## unsupported 8-cation-layer ZrO<sub>2</sub> (001) slab cleaved from the antipolar Pbca phase, indices defined for lattice constants 10.1, 5.3, 5.1 Å, nothing adsorbed
one-shot HSE06 on r2SCAN+rVV10 orbitals and geometries results
remark: this method missed its lab check; the k-mesh can miss a band edge
mean bulk-based ionization potential (IP) of the top and bottom surfaces: 7.96 eV

## a free-standing (10-10) film of 3 cation layers cut from hexagonal (P-3m1) La2O3, indexed on a 3.9 × 3.9 × 6.1 Å cell, bare
one-shot HSE06 on r2SCAN+rVV10 orbitals and geometries results
remark: not checked against measurements; the k-mesh can miss a band edge
ionization energy averaged over both surfaces: 5.70 eV
electron affinity χ (two-surface average): 1.50 eV
theoretical band gap E<sub>g</sub> (counting any surface states): 4.2 eV